DFT results

B3LYP-D4/C-PCM with no outer waters predicts that [Au(C2H3N3)2]+ in aqueous media (linear, singlet, ligand bound by 2 ring N, protonated at ring N ×2; ligand, in any protonation state: 1,2,4-triazole) has a highest harmonic wavenumber of 3576 cm-1.